With DFT-r2SCAN, we obtain for CaLa₂Cu₂O₆ in I4/mmm, No. 139 a calculated smallest direct gap of 1.17 eV.

With DFT-HSE06, we obtain for thulium disulfide in P2₁/c, No. 14 (remark: 4f levels left out) a calculated smallest direct gap of 1.99 eV.

With DFT-HSE06, we obtain for zinc selenite in Pnma, No. 62 a calculated smallest direct gap of 5.39 eV.

Calculations on Li₄Cr₂H₁₃ in C2/m, No. 12 with DFT-r2SCAN yield a calculated smallest direct gap of 1.69 eV.

Calculations on LiMnOCl in C2/m, No. 12 with DFT-r2SCAN yield a calculated smallest direct gap of 2.70 eV.

Calculations on beta-sodium ferrite with r2SCAN+U yield a calculated smallest direct gap of 3.57 eV.

With DFT-r2SCAN, we obtain for Bi₂Mg₂Si₂O₉ in Pbam, No. 55 a calculated smallest direct gap of 2.94 eV.

Calculations on cation-ordered orthorhombic zinc titanium nitride with DFT-HSE06 yield a calculated smallest direct gap of 3.98 eV.